DFT results

- LuMgNO (space group P4/mmm, no. 123), +1% biaxial strain parallel to (110): r2SCAN lowest zone-center optical phonon frequency (negative if imaginary) 94.96 cm-1
- AuTa (space group P4/nmm, no. 129), uniaxial strain ∥ [100]: -2.4%: PET-OMAD-S (machine-learned potential) lowest zone-center optical phonon frequency (negative if imaginary) 55.15 cm-1
- CdPb₄STe₄ (space group R-3m, no. 166), 4 GPa: PBEsol lowest zone-center optical phonon frequency (negative if imaginary) 37.78 cm-1
- ordered Mg₀.₂₅Cd₀.₇₅S₀.₇₅Te₀.₂₅ (space group Pmn2₁, no. 31): MACE-MPA-0 (machine-learned potential) lowest zone-center optical phonon frequency (negative if imaginary) 35.44 cm-1
- PdRh₂Zn₃ (space group P4/mmm, no. 123), +1% biaxial (100) strain at constant perpendicular cell length: r2SCAN lowest zone-center optical phonon frequency (negative if imaginary) 99.78 cm-1
- cubic perovskite CsF₃Hg, -1.2% biaxial strain parallel to (111): PBEsol lowest zone-center optical phonon frequency (negative if imaginary) 53.18 cm-1
- CGeSi₈ (space group R3m, no. 160), +1% biaxial strain parallel to (10-10): PBEsol lowest zone-center optical phonon frequency (negative if imaginary) 68.78 cm-1
- Hf₂MoNi (space group P4/mmm, no. 123), in the unit cell of Hf₂MoPd: r2SCAN (remark: doubtful: differences from other cells or methods may come from unequal k-meshes, smearings or other settings) lowest zone-center optical phonon frequency (negative if imaginary) 67.86 cm-1
- Zr2S3Te (space group P3m1): rev-vdW-DF2 lowest zone-center optical phonon frequency (negative if imaginary) 29.97 cm-1
- ZnHfO3 (space group R3c), +1.5% uniaxial strain along [1-100]: PBEsol lowest zone-center optical phonon frequency (negative if imaginary) 76.22 cm-1, mean clamped-ion dielectric constant 4.843, direction-averaged n(0) 2.201
- CaTa2O6 (space group P4/mmm): GAM lowest zone-center optical phonon frequency (negative if imaginary) -139.6 cm-1, mean clamped-ion dielectric constant 5.160, direction-averaged n(0) 2.272, Δn (ne − no) -0.005
- PdPtTl (space group C2/m, no. 12): PBEsol lowest zone-center optical phonon frequency (negative if imaginary) 68.59 cm-1
- AlB4N5 (space group I-4), at 2 GPa: PBEsol lowest zone-center optical phonon frequency (negative if imaginary) 452.2 cm-1, isotropic average of the lattice thermal conductivity tensor at 300 K 192.1 W/m·K, κL perpendicular to c at 300 K 192.4 W/m·K, phonon thermal conductivity along the c-axis at 300 K 191.6 W/m·K, average lattice thermal conductivity of the isotopically pure crystal at 300 K 207.6 W/m·K
- S₆Sn₂Ti (space group C2/m, no. 12): rev-vdW-DF2 lowest zone-center optical phonon frequency (negative if imaginary) -112.7 cm-1
- ordered In₀.₄Al₀.₆P₀.₈Sb₀.₂ (space group R3m, no. 160), -1% biaxial strain parallel to (11-20): HSE06 lowest zone-center optical phonon frequency (negative if imaginary) 43.64 cm-1
- SrCa2P2 (space group P-3m1): LDA lowest zone-center optical phonon frequency (negative if imaginary) 114.1 cm-1